Computed values

a single Ir adatom at a B step (with a triangular microfacet) of Hf(0001) by transition-state theory on RPBE with PBEsol's prefactor (remark: the same calculation in r2SCAN+rVV10 missed its lab check on barriers; the adatom is metastable, as it's lower once it enters or rearranges the surface; the program warned about an electronic state; the prefactor is assumed, and may be tenfold off) => rate per path of descending the step by exchange (25 °C) 2.1 s⁻¹, rate per path of descending the step by exchange (100 °C) 560 s⁻¹, rate per path of descending the step by exchange (250 °C) 330000 s⁻¹, rate per path of descending the step by exchange (400 °C) 1.1e+07 s⁻¹
a-Ga-Zn-O (cation ratio Ga:Zn = 2:1), Zn atom (bonded to 4 O; 3.15 Å from the defect) at an O vacancy (charge 0; the missing O was bonded to 2 Ga and 1 Zn; nearest metals Ga at 1.5 Å, Ga at 1.6 Å, Zn at 2.4 Å, Zn at 3.1 Å and Ga at 3.2 Å) by r²SCAN (remark: such values missed their lab check; a learned potential made the glass) => quadrupole coupling C_Q of ⁶⁷Zn -26.5 MHz, field-gradient asymmetry η 0.86
zinc-blende gallium antimonide, Bi at the Sb position, Δμi = 0 for all elements, relative to the elemental phases by rev-vdW-DF2 with HSE06 band edges (remark: an unsure finite-size correction; not checked against measurements) => formation energy with Fermi level in mid gap 0.44 eV, most stable charge with Fermi level in mid gap 0.00 e
Rh atom inserted into amorphous Na2Si2O5, charge state q = +3, lowest-energy site per supercell, averaged over supercells by r²SCAN (remark: a learned potential made the glass) => Bader charge of Rh 1.38 e, net spin moment 2 μB
bare α-Al2O3(0001) slab, etch step CF3I(g) → CF3 (on 1 O) + I (on 1 Al), with the surface's O-Al and O-Al formed (CF3I breaking its C-I bond), A_cell = 1.37 nm² by HSE06-D3(BJ)//r2SCAN+rVV10 (remark: not checked against measurements; the saddle may be that of another motion) => activation barrier (from the adsorbed state) 2.09 eV, transition-state energy (relative to the separated reactants) 1.36 eV, reverse barrier 3.10 eV
tetragonal Ti2CN (No. 141), Mn interstitial, alloy with an ordered atomic arrangement by RPBE on r2SCAN geometries (remark: not checked against measurements) => solution energy (against bulk Mn) 6.16 eV
amorphous mixed oxide of indium, gallium and zinc in the atomic proportions 3:2:1, Zn atom (bonded to 4 O and 1 H; to 5 O without the defect; 2.24 Å from the defect) at an O vacancy with one H 2.0 Å away (charge -1; as H on metal; the missing O was bonded to 3 In and 1 Ga; the metals nearest to the vacant site are Ga at 1.8 Å, In at 1.8 Å, In at 2.2 Å, In at 2.4 Å and Ga at 3.8 Å) by LAK on r2SCAN geometries (remark: such values missed their lab check; a learned potential made the glass; it may ionize in a larger cell; metals trap two of the electrons, and in HSE06 such forms are almost never as stable as charge +1) => quadrupole coupling C_Q of ⁶⁷Zn -25.0 MHz
Mo substituting for Ti at the (113) twin boundary in C54 TiSi2, 2.79 nm⁻² solute, setting a < b < c by PBEsol + Landauer transport (remark: the same calculation in r2SCAN missed its lab check on pure metals' clean boundaries; the solute hardly binds there; the solute's site lies off the boundary plane; may not be converged) => specific resistance added to the clean boundary's 0.41 fΩ m², specific resistance 2.07 fΩ m², mean electron reflection probability 55.4 %, Landauer conductance per area 0.2678 ×10¹⁵ S/m²
cubic copper(I) oxide (No. 224), defect pair of the H interstitial and N at the O position, charge state 0, Cs symmetry by PBEsol at r2SCAN's lattice (remark: the structure may be metastable in r2SCAN) => bond length N-H (at the defect) 1.066 Å
a-Ga-Zn-O (cation ratio Ga:Zn = 5:1), O atom (bonded to 3 Ga at 1.82 to 2.00 Å), sample 3, generated by quenching, no defect introduced by r²SCAN (remark: such values missed their lab check; a learned potential made the glass) => quadrupole coupling C_Q of ¹⁷O 3.57 MHz, field-gradient asymmetry η 0.36
the second transition state in the aqueous cleavage of the Hf-O bond of HfF3-OHf(OH)3 (a cluster model of HfO2) by F⁻, 3 further explicit waters, etchant at 1 mol/L, a path on which the metal first binds the new group; at this point: Hf-O breaks by B3LYP-D4/C-PCM => Hf-O distance (bond to the leaving group) 3.253 Å, magnitude of the imaginary frequency 98 cm-1
a-In-Ga-O (cation ratio In:Ga = 3:1), O atom (bonded to 3 In and 1 Ga; 3.17 Å from the defect) at an O vacancy with one H 2.3 Å away (charge -1; as H on metal; the missing O was bonded to 4 In; the metals nearest to the vacant site are Ga at 1.6 Å, In at 2.2 Å, In at 2.3 Å, In at 2.6 Å and In at 3.7 Å) by LAK on r2SCAN geometries (remark: such values missed their lab check; a learned potential made the glass; it may ionize in a larger cell; metals trap two of the electrons, and in HSE06 such forms are almost never as stable as charge +1) => quadrupole coupling C_Q of ¹⁷O -1.80 MHz
amorphous mixed oxide of indium, gallium and zinc in the atomic proportions 2:1:2, O atom (bonded to 2 In and 1 Zn; 3.13 Å from the defect) at an O vacancy (charge 0; the missing O was bonded to 1 In, 1 Ga and 1 Zn; nearest metals Ga at 1.7 Å, Zn at 1.8 Å, Zn at 2.6 Å, In at 2.9 Å and Ga at 3.7 Å) by LAK on r2SCAN geometries (remark: such values missed their lab check; a learned potential made the glass) => quadrupole coupling C_Q of ¹⁷O 4.75 MHz
thermal ALD of Cu on Cu(111) from [Cu(Me-amd)]2, then NH3, then H2, doses: 10 Pa for 2 s then 100 Pa for 10 s then 100 Pa for 10 s, with 5 s purges, Me-amd: N,N'-dimethylacetamidinate by a mean-field microkinetic model on rev-vdW-DF2 (worse than guessing on published processes) (remark: this model missed its lab check; the precursor already loosens a ligand as it lands; the model has no sink for the precursor's carbon, so any that stays limits growth; no sign that the precursor is stable) => highest temperature of the ALD window (scanned from 50 to 400 °C) 125 °C
cubic purple gold (No. 225), vacancy-mediated Rh diffusion, substitutional on the Al site, paired with an Al vacancy, chemical potentials limited by the elemental phases or spontaneous vacancy formation, competing compounds neglected by r²SCAN (remark: this method missed its lab check; diffusion in real samples may be far faster) => activation energy of diffusion with equilibrium vacancies (Au-rich) 1.98 eV, activation energy of diffusion with equilibrium vacancies (Al-rich) 2.71 eV
clean (-111)-oriented monoclinic ZrO2 surface, In atom (bonded to 3 C, and to O of the surface) of intact adsorbed InMe3, surface coverage 0.75 nm⁻² by HSE06 ΔSCF on r2SCAN+rVV10 geometries (remark: its lab check passed, but had no case like this; its calibration, in a metal, may not carry over) => core-level In 3d5/2 binding energy (from the vacuum level of the adsorbate-free surface, calibrated to one measured line) 448.81 eV
Si2N2O (amorphous, surface groups per nm²: 1.7 NH2, 3.4 OH, 3.4 NH), etch step (*N)(*O)2Si(NH2) + H2O(g) → (*N)(*O)2Si(OH) + NH3(g) (H2O replacing NH2), Si site with initial bond lengths Si-O 1.63, 1.64 Å and Si-N 1.71, 1.72 Å, breaking the 1.71 Å bond, 1.18 nm² cell by r2SCAN+rVV10 (remark: this method missed its lab check on barriers; its edge-sharing tetrahedra may be unusually reactive; one patch of a glass that a learned potential made; one site of one small amorphous model; the surface is metastable, as it has a lower form) => activation barrier (from the adsorbed state) 1.36 eV, transition-state energy (relative to the separated reactants) 0.45 eV, reverse barrier (from the adsorbed products) 1.40 eV
V on W's site in amorphous W39Si23N38, mean over sites by PBEsol on r2SCAN geometries (remark: not checked against measurements; a learned potential made the glass; sites were chosen for an easy hop of the host's atom) => binding energy to a neighbouring W vacancy (positive if they attract) -0.21 eV, barrier to hop into a neighbouring W vacancy 1.02 eV, activation energy of the vacancy hop relative to W's own (barrier difference less binding) -0.20 eV
o-hafnia (No. 29), N at the O position, 3-fold Hf-coordinated O site, mean distance 2.10 Å, total magnetic moment 0 μB for q = +3 and 1 μB for q = +2 by DD-r2SCAN (remark: it has rearranged away from the named sites; a lower electronic state was found; such values missed their lab check) => relaxation energy (charge +3, from the geometry of charge +2) 2.37 eV, relaxation energy (charge +2, from the geometry of charge +3) 4.13 eV
wurtzite aluminum nitride, defect pair of S at the N position and S at the N position, most stable geometry for each charge state by r²SCAN (remark: the pair may not be bound; not checked against measurements) => relaxation volume (charge +1, Fermi level at the valence band top) 27.1 Å³, relaxation volume (charge +1, Fermi level at the conduction band bottom) 33.8 Å³, slope of the formation energy with tensile biaxial strain in the (001) plane (charge +1, Fermi level at the valence band top) -391 meV/%, slope of the formation energy with tensile strain under uniaxial stress along [100] (charge +1, Fermi level at the valence band top, minimum over orientations) -140 meV/%, slope of the formation energy with tensile strain under uniaxial stress along [100] (charge +1, Fermi level at the valence band top, maximum over orientations) -138 meV/%
gaseous WH2Cl3, name: trichlorodihydridotungsten by binary-encounter-Bethe (BEB) theory on G0W0 levels//ωB97X-D3(BJ) (remark: not checked against measurements; a structure keeps a stray imaginary mode) => peak total electron-impact ionization cross section 16.3 Å², electron energy at the peak of the ionization cross section 68 eV
gaseous Ti(OMe)3(OSiMe3), name: trimethoxo(trimethylsiloxo)titanium by binary-encounter-Bethe (BEB) theory on G0W0 levels//ωB97X-D3(BJ) (remark: not checked against measurements) => electron-impact ionization rate coefficient (Maxwellian electrons, kT = 2 eV) 6.3e-16 m³/s, electron-impact ionization rate coefficient (Maxwellian electrons, kT = 3 eV) 5.7e-15 m³/s, electron-impact ionization rate coefficient (Maxwellian electrons, kT = 5 eV) 4e-14 m³/s, electron-impact ionization rate coefficient (Maxwellian electrons, kT = 10 eV) 2.2e-13 m³/s
one Sc atom filling a single Ru vacancy 4.2 Å beneath the Al/Ru-terminated (110) facet of RuAl by rev-vdW-DF2 => height of Sc above the clean surface's top atoms -4.14 Å, displacement of Sc from the lattice site 0.09 Å, distance from Sc to the nearest Al 2.73 Å, distance from Sc to the nearest Ru 2.83 Å, Bader charge of Sc 1.23 e, largest displacement of a host atom 0.25 Å
a-In-Zn-O (cation ratio In:Zn = 2:1), O atom (bonded to 3 In at 2.09 to 2.11 Å), sample 4, generated by quenching, no defect introduced by HSE06 on r2SCAN geometries (remark: such values missed their lab check; a learned potential made the glass) => quadrupole coupling C_Q of ¹⁷O 4.69 MHz
second intermediate in the aqueous cleavage of the Si-O bond of SiF3-OSn(OH)3 (a cluster model of a silicate of Sn) by OH⁻, 3 further explicit waters, etchant at 1 mol/L, associative path; at this point: adduct by B3LYP-D4/C-PCM => Si-O distance (bond to the leaving group) 1.817 Å
diamond (carbon), defect pair of a substitutional N impurity and a substitutional Be impurity, charge 0, spin 1/2, about Cs symmetry, nucleus: C with 4 C at 1.49 to 1.55 Å, 1.49 Å from the atom with the most spin by HSE06 => principal ¹³C hyperfine value (smallest in size) -8.45 MHz, principal ¹³C hyperfine value (middle in size) -13.5 MHz, principal ¹³C hyperfine value (largest in size) -14.6 MHz, core-polarization part of the isotropic ¹³C hyperfine coupling 0.04 MHz
HI adsorbed on Si-terminated IrSi(011) (axes b < a < c) precovered with 8.9 I per nm², 1.57 nm² cell by RPBE//rev-vdW-DF2 (remark: the same calculation in rev-vdW-DF2 missed its lab check on clean surfaces) => adsorption energy (negative if bound) 0.11 eV
hydroxylated (0001) surface of wurtzite ZnO with 5.6 bridging OH groups per nm², surface O atom (bonded to H and Zn; accepting an H bond from N; 0.7 Å above the adsorbate-free surface's top heavy atom) beside the adsorbed product of the step OH* + N2H4 → NHNH2* + H2O, surface coverage 0.92 nm⁻² by HSE06 ΔSCF on r2SCAN+rVV10 geometries (remark: the slab has an unscreened polarization field; the slab's own field lowers the top's lines by roughly 0.2 eV against the substrate's; the product may have lower forms) => core-level O 1s binding energy (from the vacuum level of the adsorbate-free surface, calibrated to one measured line) 533.79 eV, core-level O 1s binding-energy shift (relative to the substrate's own line) 0.67 eV
an extra Ir atom in hydrogenated amorphous carbon (a-C:H) with 36% H, Fermi level at mid-gap by PBEsol on r2SCAN geometries (remark: not checked against measurements; the glass is a bond-switching model; charge or spin leaves the guest in some cells) => most stable charge state 0.00 e
Ir(111) clean surface, reaction TiCl4 → TiCl3* + Cl* (dissociative adsorption), in-plane supercell area 1.02 nm² by rev-vdW-DF2//r2SCAN+rVV10 (remark: r2SCAN+rVV10 missed its lab check on barriers; a lower path may exist) => activation barrier (from the adsorbed state) 0.33 eV, transition-state energy (relative to the separated reactants) -1.49 eV, reverse barrier 0.14 eV
cubic silicon (No. 227), interstitial hafnium atom at the Frank partial dislocation bounding an extrinsic stacking fault, Burgers vector 1/3⟨111⟩, line along ⟨110⟩, fault plane (111), core structure: 5/7 ring, with every atom fourfold, one defect per 15.4 Å of line by dielectric-dependent r2SCAN hybrid on r2SCAN geometries (remark: the same calculation in r2SCAN missed its lab check) => binding energy to the dislocation (positive if they attract, Fermi level at mid-gap, charge 0 at the core and +1 in the bulk) 1.84 eV
cubic strontium fluoride (No. 225), fluorite phase, (001)[110] shear deformation with the remaining strain components free to relax by r²SCAN (remark: past the first instability in r2SCAN) => strain energy (at 24.5% shear strain) 89.7 meV/atom, strain energy (at 28% shear strain) 112.1 meV/atom, strain energy (at 31.5% shear strain) 134.0 meV/atom